{"compound": "Ba2PdAg3Bi4", "space_group": "P-4m2", "method": "r2SCAN+rVV10", "ΔE_f [eV atom⁻¹]": -0.50}
{"compound": "orthorhombic CaLaMg₄", "space_group": "Imm2", "method": "r²SCAN", "ΔE_f [eV atom⁻¹]": -0.04}
{"compound": "monoclinic C₂Fe₂O₇", "space_group": "P2₁/c", "method": "r2SCAN+U", "ΔE_f [eV atom⁻¹]": -1.48}
{"compound": "trigonal AcMoO₆Sc", "space_group": "P312", "method": "r²SCAN", "ΔE_f [eV atom⁻¹]": -3.12}
{"compound": "tetragonal AsFePd₅", "space_group": "P4/mmm", "method": "r²SCAN", "ΔE_f [eV atom⁻¹]": -0.30}
{"compound": "orthorhombic F₄MnRa", "space_group": "Cmc2₁", "method": "r2SCAN+U", "ΔE_f [eV atom⁻¹]": -3.54}
{"compound": "hexagonal Ni₁₂P₇Tm₂", "space_group": "P6̄", "method": "r²SCAN", "ΔE_f [eV atom⁻¹]": -0.82}
{"compound": "monoclinic Bi₂Cs₃LaSe₆", "space_group": "C2/m", "method": "r2SCAN+rVV10", "ΔE_f [eV atom⁻¹]": -1.31}
{"compound": "tetragonal H₄I₄InN", "space_group": "I4₁/a", "method": "r2SCAN+rVV10", "ΔE_f [eV atom⁻¹]": -0.54}
{"compound": "monoclinic CdCl₄NaRb", "space_group": "P2₁/m", "method": "r2SCAN+rVV10", "ΔE_f [eV atom⁻¹]": -1.82}
{"compound": "tetragonal BiIn₅Sn", "space_group": "P4/mmm", "method": "r²SCAN", "ΔE_f [eV atom⁻¹]": 0.06}
{"compound": "TaFeOsGa", "space_group": "F-43m", "method": "r²SCAN", "ΔE_f [eV atom⁻¹]": -0.26}
{"compound": "Ca2Sc2Sb2P", "space_group": "I4/mmm", "method": "r2SCAN+rVV10", "ΔE_f [eV atom⁻¹]": -1.22}
{"compound": "tetragonal Cl₂RbTl", "space_group": "P4/mmm", "method": "r2SCAN+rVV10", "ΔE_f [eV atom⁻¹]": -1.75}
{"compound": "orthorhombic CdF₄H₂", "space_group": "Fddd", "method": "r²SCAN", "ΔE_f [eV atom⁻¹]": -2.02}
{"compound": "HgAsO3", "space_group": "P-31m", "method": "r²SCAN", "ΔE_f [eV atom⁻¹]": -1.05}
{"compound": "tetragonal Ag₂BaTe₂", "space_group": "I4/mmm", "method": "r2SCAN+rVV10", "ΔE_f [eV atom⁻¹]": -0.89}
{"compound": "triclinic Br₁₀N₅P₅", "space_group": "P1̄", "method": "r2SCAN+rVV10", "ΔE_f [eV atom⁻¹]": -0.41}
{"compound": "tetragonal CrCsK₂O₄", "space_group": "I4̄2m", "method": "r2SCAN+U", "ΔE_f [eV atom⁻¹]": -1.97}
{"compound": "hexagonal In₃NiPt₂Y₃", "space_group": "P6̄2m", "method": "r²SCAN", "ΔE_f [eV atom⁻¹]": -0.97}
{"compound": "rhombohedral Dy₂O₃", "space_group": "R3̄c", "method": "r²SCAN", "ΔE_f [eV atom⁻¹]": -3.86, "experiment": "Dy2O3 (Ia-3): formation enthalpy = -446 kcal/mol (298 K)"}
{"compound": "cubic GeNi₂Ti", "space_group": "Fm3̄m", "method": "r²SCAN", "ΔE_f [eV atom⁻¹]": -0.50}
{"compound": "hexagonal Al₃MnTa₂", "space_group": "P6₃/mmc", "method": "r²SCAN", "ΔE_f [eV atom⁻¹]": -0.36}
{"compound": "orthorhombic AlCsF₆Hg", "space_group": "Imma", "method": "r²SCAN", "ΔE_f [eV atom⁻¹]": -2.99}
{"compound": "trigonal AlFeH₆Na", "space_group": "P312", "method": "r²SCAN", "ΔE_f [eV atom⁻¹]": -0.20}
{"compound": "orthorhombic AuBiSn₂", "space_group": "Cmcm", "method": "r2SCAN+rVV10", "ΔE_f [eV atom⁻¹]": -0.01}
{"compound": "orthorhombic BIr₂", "space_group": "Fdd2", "method": "r²SCAN", "ΔE_f [eV atom⁻¹]": -0.12}
{"compound": "RbIrHCl6", "space_group": "Pm", "method": "r2SCAN+rVV10", "ΔE_f [eV atom⁻¹]": -1.03}
{"compound": "trigonal AgCl₂Fe₂I₆", "space_group": "P3̄", "method": "r2SCAN+U+rVV10", "ΔE_f [eV atom⁻¹]": -0.33}
{"compound": "monoclinic C₁₅H₁₆O₃S", "space_group": "Pc", "method": "r2SCAN+rVV10", "ΔE_f [eV atom⁻¹]": -0.16}
{"compound": "monoclinic CoCs₂O₁₂P₄", "space_group": "P2₁/c", "method": "r2SCAN+U", "ΔE_f [eV atom⁻¹]": -2.41}
{"compound": "C5H3N2S2", "space_group": "P21", "method": "r2SCAN+rVV10", "ΔE_f [eV atom⁻¹]": 0.20}